Computed values

When ordered Ta0.5Nb1.5C (010) (Pmn21, #31) (film thickness 10.9 Å) is calculated with HSE06 hybrid DFT, the electronic density of states near the Fermi level (within about 0.2 eV) is 0.330 states/eV per atom.

We ran r²SCAN+rVV10 on Cd3Zn2S2Te3 (Imm2, #44) and found that its reciprocal of the direction-averaged inverse hole effective mass is 0.278 m_0.

When an ultrathin sheet of InSiTe3 (P-31m, #162) (2 monolayers) is calculated with HSE06+D3, the cleaving energy is 0.21 J/m².

We ran MS-PBEl on Ta substituting for Zr in ZrI2Cl (Ama2) (1 in 8) (remark: doubtful: it includes the strain energy of another functional's geometry) and found that its substitution energy E_sub is 3.08 eV.

When Yb5Si3 (10-11) (P63/mcm, #193) (film thickness 11.9 Å) is calculated with HISS, the calculated electronic band gap is 0.00 eV.

When UO2Br (Cmcm) is calculated with HSE06+D3(BJ), the calculated electronic band gap is 2.37 eV.

We ran GGA-PBEsol on Y3GeTe2 (C2/m) and found that its mean atomic volume is 27.1 A^3/atom.

We ran SevenNet-l3i5 (machine-learned potential) on a neutral Zn vacancy (site 1 of 3) in CdZnS2 (P3m1) (36-atom cell, from the pure elements) and found that its defect formation energy is 3.62 eV.